Relaxed structures from a DFT study of interstitial H near the interface of SiO2 on the polar faces of Al0.25Ga0.75N

They can include metastable forms and reference structures, such as a clean host or a free molecule. Learned potentials proposed many of the starting structures, and made any amorphous part.

A periodic cell (Al20Ga59H7N75O73Si33, charge -1), relaxed in r2SCAN:
267
Lattice="11.4786 0 0 -0.4415 11.4701 0 0.8757 -0.6175 24.9292" pbc="T T T"
N 8.481 7.149 0.541
N 2.263 8.835 0.464
N 9.377 4.147 0.696
N 3.263 5.708 0.735
N 0.134 6.45 0.727
N 5.377 7.915 0.731
N 4.541 11.056 0.654
N 6.204 4.896 0.775
N 10.708 9.567 0.824
N 1.839 0.406 0.87
N 10.312 1.081 0.876
N 7.182 1.941 0.913
N 0.987 3.383 0.856
N 4.09 2.687 0.979
Ga 6.799 0.067 1.285
Ga 8.003 5.393 1.28
Ga 1.892 7.028 1.29
Ga 10.253 7.719 1.263
Ga 4.062 9.29 1.272
Al 1.006 10.06 1.293
Ga 3.692 0.843 1.363
Al 0.53 1.633 1.441
Ga 8.982 2.369 1.41
Ga 2.742 3.964 1.44
Ga 11.118 4.699 1.355
Al 4.982 6.167 1.413
Ga 7.18 8.483 1.373
N 7.704 10.252 1.442
Ga 5.866 3.173 1.543
Al 9.414 10.819 1.469
N 10.254 7.718 3.239
N 1.089 9.972 3.208
N 6.683 0.149 3.333
N 3.671 0.857 3.322
N 0.595 1.651 3.311
N 11.144 4.688 3.3
N 8.014 5.42 3.268
N 4.962 6.199 3.309
N 1.948 7.008 3.277
N 7.106 8.368 3.346
N 4.083 9.215 3.262
N 8.957 2.391 3.359
N 5.869 3.219 3.449
N 2.773 3.994 3.375
N 9.525 10.82 3.363
Ga 7.632 10.271 3.649
Ga 1.902 0.325 3.885
Ga 9.367 4.191 3.936
Al 6.292 4.977 3.946
Al 3.23 5.737 3.929
Ga 0.138 6.478 3.889
Ga 8.492 7.195 3.928
Al 5.388 7.962 3.914
Al 2.361 8.756 3.902
Ga 10.775 9.496 3.894
Ga 4.545 11.03 3.937
Ga 10.311 1.125 3.959
Ga 7.176 1.872 3.979
Ga 4.089 2.651 3.965
Ga 1.002 3.428 3.95
N 1.91 0.335 5.837
N 6.306 4.973 5.845
N 3.21 5.747 5.834
N 5.377 8.013 5.822
N 2.38 8.731 5.833
N 10.764 9.497 5.843
N 7.601 10.304 5.815
N 10.301 1.117 5.894
N 7.175 1.847 5.925
N 4.091 2.646 5.908
N 0.975 3.436 5.889
N 9.425 4.208 5.889
N 0.171 6.44 5.868
N 8.516 7.228 5.882
N 4.565 11 5.913
Al 6.761 0.069 6.446
Al 1.908 6.976 6.435
Ga 9.382 10.766 6.409
Ga 3.677 0.833 6.484
Ga 0.594 1.616 6.484
Ga 8.96 2.394 6.467
Ga 5.88 3.181 6.498
Ga 2.759 3.952 6.467
Al 11.165 4.688 6.461
Ga 8.064 5.456 6.532
Ga 4.991 6.24 6.524
Ga 10.288 7.733 6.471
Ga 7.165 8.527 6.458
Al 4.118 9.251 6.469
Ga 1.036 10.026 6.468
N 1.92 6.952 8.342
N 6.752 0.099 8.369
N 3.659 0.881 8.448
N 0.64 1.571 8.43
N 8.966 2.38 8.392
N 2.799 3.913 8.408
N 11.174 4.66 8.35
N 10.267 7.76 8.422
N 4.162 9.224 8.388
N 1.058 10.087 8.439
N 9.424 10.761 8.375
N 5.852 3.219 8.459
N 8.026 5.433 8.489
N 5.048 6.235 8.524
N 7.122 8.474 8.457
Al 4.106 2.669 8.949
Ga 0.107 6.456 8.946
Ga 2.369 8.751 8.927
Al 1.947 0.363 9.046
Ga 10.296 1.09 8.964
Ga 7.196 1.895 9.018
Ga 1.022 3.383 9.04
Ga 9.407 4.157 9.026
Ga 3.264 5.676 9.046
Ga 7.645 10.273 8.984
Ga 4.558 11.038 9.016
Al 6.314 4.939 9.142
Ga 8.498 7.238 9.099
Al 5.418 8.002 9.149
Ga 10.759 9.532 9.058
N 4.082 2.717 10.792
N 10.298 1.111 10.879
N 9.435 4.093 10.942
N 0.148 6.482 10.871
N 2.353 8.676 10.871
N 7.685 10.282 10.915
N 1.983 0.38 10.998
N 7.254 1.904 10.977
N 0.994 3.3 10.988
N 3.199 5.711 11.042
N 8.529 7.237 11.048
N 4.534 11.016 11.016
N 6.322 4.917 11.103
N 10.816 9.569 11.068
Al 1.868 6.941 11.2
N 5.341 8.07 11.155
Ga 6.792 0.105 11.523
Ga 3.796 0.982 11.491
Ga 11.202 4.664 11.513
Ga 1.162 10.044 11.545
Ga 9.426 10.822 11.51
Al 0.547 1.534 11.556
Al 9.018 2.357 11.558
Ga 5.821 3.07 11.582
Ga 2.745 3.878 11.669
Ga 8.166 5.401 11.662
Ga 10.323 7.734 11.734
Ga 7.216 8.535 11.687
Al 3.944 9.33 11.656
Ga 4.983 6.202 11.794
O 5.09 1.971 13.044
O 2.724 9.77 13.107
O 11.727 0.963 13.181
H 2.792 3.753 13.188
O 11.445 5.132 13.25
H 10.539 7.852 13.248
O 6.969 -0.065 13.297
O 9.311 2.123 13.255
O 8.744 5.275 13.373
O 7.539 8.911 13.459
O 5.049 5.971 13.62
O 9.111 11.029 13.756
Si 10.309 1.078 13.958
Si 7.529 10.407 14.042
Si 10.139 5.24 14.171
O 3.355 7.683 14.517
Si 5.242 2.271 14.645
Si 3.079 9.262 14.648
O 6.416 3.422 14.745
Si 4.194 6.348 14.93
O 4.458 10.033 14.91
O 3.78 2.727 15.173
O 10.2 4 15.2
O 3.035 5.244 15.246
O 10.172 6.546 15.165
O 10.654 1.46 15.494
O 5.649 1.019 15.578
O 6.967 10.482 15.572
O 1.195 3.234 15.671
Si 2.725 3.76 15.822
O 1.984 9.464 15.816
O 7.793 5.629 15.858
Si 5.42 10.915 15.862
Si 11.107 2.954 15.993
Si 7.158 4.113 16.019
O 5.087 6.624 16.298
Si 9.007 6.687 16.256
O 8.727 8.293 16.464
O 11.051 9.642 16.646
O 8.177 3.054 16.684
O 5.964 4.313 17.106
Si 1.089 9.344 17.171
Si 9.579 9.402 17.302
O 2.981 3.81 17.396
O 4.936 10.541 17.352
O 8.752 10.78 17.54
O 10.658 3.083 17.559
Si 5.634 5.811 17.628
O 9.506 6.204 17.721
O 1.147 7.893 17.943
Si 9.092 3.005 18.029
O 1.631 10.487 18.208
O 6.961 6.326 18.456
O 4.433 5.683 18.689
O 8.853 1.622 18.794
Si 3.211 4.615 18.754
O 9.932 8.902 18.806
Si 8.588 0.047 18.873
Si 8.464 5.809 18.9
Si 5.047 10.946 18.915
O 8.596 4.194 19.026
O 7.041 -0.218 19.139
O 4.658 0.857 19.142
O 1.908 5.521 19.063
Si 1.439 7.046 19.33
Si 1.858 -0.375 19.713
O 3.579 3.426 19.772
O 4.569 9.664 19.809
O 2.228 1.194 19.857
Si 3.719 1.842 20.051
O 2.629 7.842 20.074
Si 10.094 9.846 20.126
O 11.377 10.801 20.103
O 8.885 10.897 20.163
O 8.94 6.5 20.273
O 11.611 6.839 20.289
Si 3.365 9.111 20.761
O 2.326 10.349 20.816
Si 10.22 7.107 21.066
O 10.129 8.712 21.265
O 4.402 1.868 21.504
H 8.02 9.755 21.884
O 5.868 -0.273 22.154
O 3.684 8.67 22.293
Si 5.27 1.134 22.63
O 10.084 6.524 22.593
Si 8.72 9.923 23.14
O 10.199 10.546 23.111
O 5.349 4.192 23.243
O 1.563 7.312 23.229
O 6.181 8.66 23.226
O 11.44 4.33 23.291
O 2.75 4.718 23.344
O 6.438 1.93 23.422
O 10.188 1.964 23.357
O 8.741 4.109 23.389
O 7.45 6.365 23.422
O 1.519 0.883 23.522
O 4.697 6.609 23.553
Si 2.692 8.385 23.577
O 4.11 0.634 23.723
Ga 1.185 5.583 23.709
O 1.98 9.863 23.655
Ga 5.962 10.375 23.673
Ga 11.221 0.592 23.839
Si 10.178 3.491 23.808
Ga 7.004 3.708 23.775
Si 8.99 6.856 23.755
O 8.914 8.456 23.846
Si 4.201 5.08 23.865
Si 6.152 7.252 23.894
Si 2.688 -0.057 24.041
O 7.718 10.849 24.034
H 11.516 9.007 24.731
H 8.023 1.305 24.819
H 1.893 2.757 24.76
H 5.068 2.102 24.896

A periodic cell (Al20Ga59H7N75O73Si33, net moment 1 μB), relaxed in r2SCAN:
267
Lattice="11.4786 0 0 -0.4415 11.4701 0 0.8757 -0.6175 24.9292" pbc="T T T"
N 8.473 7.194 0.484
N 2.308 8.813 0.487
N 9.396 4.166 0.676
N 6.237 4.871 0.748
N 3.303 5.716 0.731
N 0.157 6.44 0.712
N 7.217 1.891 0.836
N 5.417 7.897 0.771
N 10.752 9.555 0.849
N 7.762 10.364 0.803
N 1.878 0.403 0.875
N 10.386 1.151 0.922
N 4.111 2.686 0.944
N 1.032 3.393 0.854
N 4.571 11.047 1.031
Ga 8.02 5.412 1.249
Ga 10.283 7.707 1.233
Ga 11.147 4.696 1.345
Ga 1.915 7.017 1.291
Ga 7.209 8.539 1.315
Ga 4.07 9.224 1.286
Al 1.052 10.048 1.287
Ga 6.818 0.096 1.374
Ga 3.671 0.89 1.411
Ga 9.009 2.396 1.384
Ga 2.782 3.983 1.43
Al 5.026 6.145 1.406
Al 9.484 10.865 1.403
Al 0.598 1.653 1.463
Ga 5.898 3.15 1.497
N 8.028 5.453 3.245
N 10.268 7.72 3.217
N 1.097 9.983 3.215
N 6.779 0.095 3.33
N 0.623 1.645 3.329
N 8.964 2.408 3.336
N 11.164 4.688 3.291
N 5.005 6.207 3.306
N 1.965 7.009 3.278
N 7.159 8.497 3.267
N 4.095 9.207 3.292
N 9.437 10.799 3.29
N 3.702 0.872 3.362
N 5.901 3.201 3.413
N 2.803 4.001 3.368
Ga 1.924 0.323 3.916
Ga 10.314 1.126 3.925
Ga 9.385 4.211 3.927
Al 6.318 4.971 3.934
Al 3.257 5.749 3.93
Ga 0.155 6.481 3.887
Ga 8.51 7.226 3.9
Al 5.427 7.98 3.893
Al 2.366 8.756 3.917
Ga 10.771 9.505 3.863
Ga 7.666 10.278 3.934
Ga 4.569 11.019 3.941
Ga 7.208 1.881 3.983
Ga 4.116 2.672 3.982
Ga 1.026 3.436 3.957
N 6.323 4.972 5.831
N 3.227 5.76 5.832
N 5.415 8.026 5.804
N 2.393 8.741 5.84
N 10.766 9.518 5.818
N 1.926 0.341 5.854
N 10.311 1.116 5.866
N 7.187 1.844 5.918
N 4.111 2.659 5.916
N 0.989 3.448 5.89
N 9.436 4.217 5.878
N 0.179 6.454 5.863
N 8.518 7.249 5.857
N 7.621 10.313 5.891
N 4.595 11.012 5.909
Al 1.919 6.985 6.443
Al 6.762 0.092 6.502
Ga 3.693 0.844 6.498
Ga 0.605 1.628 6.49
Ga 8.977 2.402 6.47
Ga 5.897 3.191 6.513
Ga 2.772 3.966 6.479
Al 11.176 4.701 6.465
Ga 8.077 5.467 6.53
Ga 5.008 6.247 6.522
Ga 10.297 7.749 6.471
Ga 7.174 8.509 6.517
Al 4.137 9.256 6.471
Ga 1.044 10.032 6.48
Ga 9.428 10.786 6.464
N 1.924 6.965 8.343
N 6.759 0.112 8.399
N 0.643 1.583 8.433
N 8.974 2.389 8.39
N 2.804 3.925 8.412
N 11.178 4.673 8.351
N 10.273 7.778 8.421
N 4.175 9.235 8.388
N 1.061 10.099 8.444
N 9.436 10.774 8.402
N 3.668 0.891 8.453
N 5.863 3.232 8.465
N 8.033 5.45 8.485
N 5.057 6.25 8.519
N 7.131 8.487 8.483
Ga 2.376 8.763 8.939
Ga 10.305 1.108 8.995
Ga 7.206 1.913 9.045
Al 4.111 2.681 8.96
Ga 9.413 4.17 9.035
Ga 0.113 6.469 8.959
Ga 7.656 10.288 9.024
Ga 4.558 11.048 9.047
Al 1.952 0.375 9.068
Ga 1.026 3.397 9.056
Ga 3.269 5.69 9.055
Ga 8.512 7.247 9.124
Ga 10.774 9.543 9.097
Al 6.318 4.956 9.154
Al 5.419 8.012 9.173
N 4.079 2.736 10.795
N 10.296 1.125 10.899
N 9.43 4.108 10.946
N 0.148 6.496 10.882
N 2.357 8.691 10.876
N 7.691 10.296 10.944
N 1.987 0.397 11.018
N 7.251 1.922 10.996
N 0.988 3.313 11.001
N 3.198 5.727 11.041
N 4.53 11.031 11.037
N 6.313 4.938 11.115
N 8.532 7.251 11.068
N 10.824 9.586 11.097
Al 1.87 6.959 11.213
N 5.34 8.083 11.171
Ga 6.791 0.119 11.548
Ga 3.8 1.01 11.531
Ga 11.195 4.678 11.535
Al 0.546 1.545 11.584
Al 9.017 2.375 11.581
Ga 5.814 3.089 11.595
Ga 1.176 10.06 11.599
Ga 9.43 10.838 11.56
Ga 2.743 3.897 11.677
Ga 8.159 5.413 11.679
Ga 7.215 8.548 11.716
Al 3.94 9.344 11.675
Ga 4.97 6.216 11.825
Ga 10.328 7.747 11.761
O 5.051 1.978 13.042
O 2.66 9.778 13.118
O 11.707 0.954 13.201
H 2.788 3.793 13.196
O 6.948 -0.047 13.319
O 9.307 2.137 13.273
O 11.402 5.146 13.273
H 10.537 7.864 13.275
O 8.705 5.256 13.39
O 7.512 8.926 13.488
O 4.976 6 13.651
O 9.083 11.041 13.781
Si 10.292 1.086 13.987
Si 7.493 10.42 14.079
Si 10.096 5.244 14.2
Si 5.193 2.29 14.649
O 3.27 7.695 14.561
O 6.37 3.435 14.747
Si 3.015 9.28 14.675
O 4.411 10.04 14.89
Si 4.123 6.364 14.972
O 3.726 2.74 15.164
O 10.165 4.013 15.237
O 10.106 6.563 15.178
O 2.983 5.246 15.308
O 10.626 1.468 15.52
O 5.603 1.035 15.563
O 6.902 10.492 15.601
O 1.153 3.244 15.73
O 1.934 9.524 15.846
Si 2.687 3.754 15.873
O 7.734 5.637 15.867
Si 5.348 10.933 15.865
Si 11.063 2.963 16.038
Si 7.102 4.122 16.035
O 5.014 6.641 16.34
Si 8.942 6.696 16.274
O 8.656 8.3 16.499
O 10.976 9.633 16.636
O 8.117 3.065 16.714
O 5.896 4.317 17.106
Si 1.01 9.362 17.183
Si 9.519 9.41 17.326
O 4.784 10.61 17.336
O 2.978 3.749 17.445
O 10.594 3.078 17.598
O 8.713 10.799 17.576
Si 5.559 5.803 17.657
O 9.441 6.202 17.735
O 1.093 7.894 17.919
Si 9.027 3.006 18.064
O 1.476 10.502 18.26
O 6.891 6.32 18.474
O 4.372 5.647 18.732
O 8.789 1.623 18.841
Si 3.145 4.582 18.8
O 9.891 8.933 18.835
Si 8.498 0.049 18.892
Si 8.396 5.816 18.914
Si 4.93 10.998 18.905
O 1.824 5.497 19.032
O 6.942 -0.213 19.055
O 8.538 4.201 19.061
O 4.573 0.912 19.203
Si 1.369 7.029 19.294
O 4.421 9.686 19.741
Si 1.721 -0.371 19.772
O 3.468 3.427 19.877
O 2.146 1.176 19.959
O 2.575 7.789 20.049
Si 3.63 1.842 20.166
Si 9.978 9.869 20.166
O 8.707 10.853 20.224
O 11.221 10.887 20.18
O 8.867 6.54 20.274
O 11.542 6.875 20.263
Si 3.26 9.09 20.71
O 2.159 10.266 20.84
Si 10.157 7.145 21.048
H 7.004 8.939 21.075
O 10.05 8.747 21.31
O 4.276 1.823 21.645
O 5.928 -0.183 21.735
O 3.698 8.668 22.221
Ga 6.603 9.929 22.166
Si 5.338 1.02 22.58
O 10.059 6.471 22.55
O 5.393 4.239 23.22
O 1.639 7.276 23.226
O 11.473 4.315 23.273
O 7.782 10.844 23.302
O 6.449 1.896 23.384
O 10.276 1.928 23.37
O 8.768 4.093 23.375
O 2.786 4.682 23.36
O 7.349 6.376 23.398
O 1.667 0.842 23.49
O 8.75 8.369 23.55
O 4.664 6.66 23.569
Si 2.786 8.339 23.555
O 5.985 8.881 23.63
O 4.317 0.346 23.734
Ga 7.017 3.666 23.723
Ga 1.224 5.562 23.686
Si 8.929 6.785 23.672
O 2.021 9.789 23.713
O 10.378 10.373 23.673
Si 10.216 3.475 23.785
Ga 11.376 0.611 23.867
Si 4.232 5.094 23.853
Si 6.112 7.339 23.931
Si 2.807 -0.135 24.033
Si 8.867 9.905 23.956
H 8.012 1.235 24.739
H 1.949 2.765 24.758
H 11.591 9.027 24.755
H 5.084 2.064 24.856

A periodic cell (Al20Ga59H7N75O73Si33, charge +1), relaxed in r2SCAN:
267
Lattice="11.4786 0 0 -0.4415 11.4701 0 0.8757 -0.6175 24.9292" pbc="T T T"
N 2.311 8.838 0.429
N 8.499 7.184 0.475
N 4.65 11.063 0.628
N 9.412 4.157 0.665
N 6.249 4.891 0.727
N 3.308 5.716 0.707
N 0.168 6.444 0.691
N 5.429 7.939 0.666
N 1.914 0.417 0.842
N 1.047 3.394 0.84
N 10.768 9.565 0.84
N 7.805 10.335 0.837
N 10.398 1.131 0.917
N 7.242 1.902 0.865
N 4.141 2.683 0.921
Ga 8.043 5.407 1.248
Ga 10.303 7.712 1.232
Ga 4.098 9.282 1.237
Ga 3.757 0.85 1.346
Ga 11.163 4.698 1.337
Ga 1.926 7.024 1.265
Ga 7.233 8.519 1.308
Al 1.066 10.063 1.282
Ga 6.833 0.093 1.4
Ga 9.036 2.396 1.405
Ga 2.799 3.973 1.423
Al 5.031 6.175 1.37
Al 9.507 10.858 1.447
Al 0.616 1.657 1.455
Ga 5.92 3.168 1.494
N 8.046 5.45 3.232
N 1.984 7.014 3.246
N 10.286 7.722 3.206
N 4.118 9.226 3.221
N 1.117 9.987 3.192
N 6.792 0.09 3.323
N 3.741 0.855 3.292
N 0.644 1.643 3.314
N 8.99 2.405 3.344
N 11.182 4.689 3.277
N 5.02 6.221 3.267
N 7.171 8.488 3.251
N 9.459 10.798 3.312
N 5.92 3.206 3.4
N 2.824 3.996 3.35
Ga 1.96 0.328 3.891
Ga 10.341 1.127 3.938
Ga 1.045 3.436 3.948
Ga 9.405 4.212 3.927
Al 6.332 4.978 3.921
Al 3.275 5.749 3.907
Ga 0.174 6.481 3.876
Ga 8.527 7.222 3.894
Al 5.439 7.987 3.872
Al 2.391 8.759 3.887
Ga 10.796 9.501 3.868
Ga 7.681 10.271 3.934
Ga 4.587 11.02 3.935
Ga 7.227 1.883 3.979
Ga 4.136 2.659 3.957
N 1.95 0.34 5.827
N 6.336 4.973 5.814
N 3.244 5.756 5.806
N 0.197 6.451 5.846
N 8.534 7.246 5.844
N 5.426 8.027 5.778
N 2.415 8.738 5.808
N 10.787 9.512 5.811
N 10.331 1.114 5.867
N 7.202 1.841 5.907
N 4.126 2.65 5.888
N 1.006 3.445 5.875
N 9.453 4.215 5.87
N 7.636 10.309 5.881
N 4.61 11.008 5.89
Al 1.938 6.981 6.424
Al 6.777 0.088 6.494
Ga 3.71 0.842 6.49
Ga 0.628 1.624 6.483
Ga 8.993 2.399 6.467
Ga 5.909 3.189 6.5
Ga 2.791 3.961 6.464
Al 11.194 4.697 6.458
Ga 8.09 5.463 6.522
Ga 5.021 6.246 6.508
Ga 10.315 7.742 6.463
Ga 7.188 8.504 6.505
Al 4.152 9.253 6.459
Ga 1.068 10.031 6.463
Ga 9.446 10.781 6.459
N 11.193 4.665 8.341
N 1.938 6.957 8.322
N 6.77 0.106 8.387
N 3.681 0.885 8.441
N 0.66 1.576 8.422
N 8.986 2.383 8.383
N 2.82 3.917 8.397
N 10.288 7.768 8.408
N 4.189 9.229 8.37
N 1.078 10.093 8.425
N 9.45 10.766 8.392
N 5.874 3.225 8.451
N 8.044 5.441 8.473
N 5.07 6.243 8.5
N 7.145 8.479 8.467
Ga 0.129 6.46 8.949
Ga 2.389 8.755 8.921
Ga 10.32 1.102 8.984
Ga 7.217 1.907 9.036
Al 4.125 2.674 8.954
Ga 1.041 3.39 9.049
Ga 9.427 4.164 9.028
Ga 3.283 5.683 9.039
Ga 7.669 10.28 9.011
Ga 4.57 11.041 9.037
Al 1.966 0.367 9.06
Al 6.329 4.949 9.144
Ga 8.527 7.237 9.111
Ga 10.79 9.534 9.082
Al 5.432 8.005 9.156
N 4.092 2.723 10.79
N 10.307 1.117 10.888
N 9.44 4.099 10.938
N 0.162 6.484 10.873
N 2.368 8.681 10.853
N 7.7 10.286 10.93
N 1.997 0.385 11.01
N 7.259 1.91 10.988
N 1 3.304 10.995
N 3.21 5.718 11.025
N 4.537 11.018 11.026
N 6.319 4.928 11.107
N 8.546 7.237 11.052
N 5.351 8.073 11.148
N 10.836 9.573 11.081
Al 1.882 6.949 11.196
Ga 6.799 0.107 11.534
Ga 3.809 0.997 11.522
Ga 11.205 4.668 11.53
Ga 9.443 10.826 11.538
Al 0.556 1.534 11.577
Al 9.026 2.365 11.57
Ga 5.824 3.076 11.591
Ga 1.185 10.044 11.586
Ga 2.755 3.889 11.666
Ga 8.166 5.402 11.669
Ga 7.226 8.532 11.69
Al 3.95 9.328 11.653
Ga 4.979 6.211 11.809
Ga 10.339 7.735 11.75
O 5.063 1.956 13.046
O 2.647 9.733 13.104
O 11.71 0.94 13.193
H 2.811 3.788 13.186
O 6.937 -0.082 13.307
O 9.307 2.121 13.263
O 11.385 5.132 13.271
H 10.548 7.853 13.263
O 8.684 5.236 13.389
O 7.531 8.896 13.46
O 4.971 6.05 13.641
O 9.082 11.024 13.764
Si 10.293 1.069 13.973
Si 7.502 10.389 14.046
Si 10.077 5.228 14.194
O 3.229 7.682 14.65
Si 5.196 2.247 14.656
Si 2.966 9.266 14.674
O 6.372 3.388 14.782
O 4.364 10.025 14.895
Si 4.124 6.356 14.977
O 3.726 2.691 15.169
O 10.15 4 15.24
O 10.079 6.551 15.172
O 3.001 5.213 15.274
O 10.62 1.45 15.51
O 5.597 0.989 15.587
O 6.899 10.435 15.565
O 1.15 3.225 15.696
Si 2.685 3.728 15.838
O 1.843 9.567 15.801
Si 5.356 10.881 15.832
O 7.733 5.579 15.897
Si 11.062 2.946 16.02
Si 7.109 4.062 16.07
O 5.03 6.592 16.346
Si 8.925 6.664 16.278
O 8.592 8.26 16.507
O 10.859 9.678 16.63
O 8.124 3.002 16.752
Si 0.909 9.408 17.13
O 5.909 4.266 17.151
Si 9.412 9.397 17.332
O 4.854 10.499 17.335
O 2.962 3.754 17.416
O 10.62 3.057 17.59
O 8.539 10.745 17.622
Si 5.577 5.765 17.666
O 9.452 6.188 17.739
O 1.022 7.947 17.874
Si 9.064 2.972 18.083
O 1.378 10.542 18.22
O 6.904 6.281 18.502
Si 3.106 4.622 18.747
O 4.374 5.632 18.734
Si 5.308 -0.37 18.818
O 9.819 8.918 18.833
Si 8.415 0.059 18.943
O 4.398 0.967 18.939
O 8.873 1.593 18.891
O 1.805 5.564 18.95
Si 8.421 5.785 18.922
O 6.822 0.029 19.146
O 8.573 4.173 19.072
Si 1.361 7.091 19.229
Si 1.584 -0.361 19.732
O 3.338 3.458 19.849
O 2.055 1.172 19.948
O 2.635 7.855 19.905
O 4.418 9.946 19.942
Si 3.525 1.868 19.989
O 11.078 10.93 20.13
Si 9.874 9.854 20.164
O 8.912 6.504 20.283
O 11.592 6.949 20.271
O 8.542 10.755 20.255
Si 3.175 9.139 20.698
O 2.001 10.237 20.797
Si 10.186 7.152 21.045
O 10.015 8.745 21.311
H 5.207 10.641 21.339
O 4.376 1.763 21.372
O 5.993 -0.254 22.061
O 3.614 8.71 22.206
Si 5.259 1.179 22.543
O 10.114 6.492 22.559
O 6.095 8.655 23.139
O 5.342 4.125 23.235
O 1.585 7.289 23.205
O 6.463 1.899 23.307
O 8.785 4.076 23.346
O 11.48 4.284 23.253
O 2.764 4.68 23.335
O 10.232 1.906 23.366
O 7.408 6.267 23.374
O 1.604 0.888 23.478
O 4.701 6.584 23.496
Si 2.698 8.374 23.543
O 8.231 -0.55 23.555
O 4.2 0.506 23.618
O 8.708 8.352 23.561
O 10.368 10.358 23.593
Ga 7.034 3.725 23.719
Ga 1.2 5.558 23.67
Si 8.965 6.768 23.669
O 1.976 9.845 23.668
Ga 6.08 10.347 23.68
Si 10.221 3.454 23.776
Si 4.213 5.058 23.839
Si 6.153 7.24 23.821
Ga 11.328 0.599 23.872
Si 2.739 -0.083 24.018
Si 8.903 9.873 23.998
H 1.95 2.771 24.744
H 11.588 9.045 24.749
H 8.099 1.241 24.77
H 5.104 2.11 24.837
